First-principles data

FeCoAl$_{2}$ (space group Fm-3m), at 15 GPa; MS2; average DOS within approximately ±0.2 eV of the Fermi level 0.401 states/eV per atom; Fermi velocity averaged over the Fermi surface 5.119 10⁵ m/s
CuPb$_{2}$As$_{3}$ (space group Cc); r2SCAN+rVV10; average DOS within approximately ±0.4 eV of the Fermi level 0.226 states/eV per atom